cubic C in Fd-3m, substitutional magnesium impurity by HSE06 (remark: the host's gap may be too narrow) → E(0/+1) - E_VBM 1.36 eV, E_CBM - E(0/+1) 3.93 eV, E(-1/0) - E_VBM 2.07 eV, E_CBM - E(-1/0) 3.23 eV, E(-2/-1) - E_VBM 2.95 eV, E_CBM - E(-2/-1) 2.35 eV
monoclinic ZrO2(010) between TiN(001) electrodes with 5.5 more O per nm², O atom (bonded to 4 Zr at 2.13 to 2.34 Å; 4.5 Å into the monoclinic ZrO2(010) from the electrode's outer plane) in a stack by PBEsol ΔSCF on r2SCAN geometries (remark: atoms' shifts narrowly missed their lab check; one small model of the interface; the oxide's binding energies are probably too high) → O 1s BE (vs. E_F, calibrated to one measured line) 530.91 eV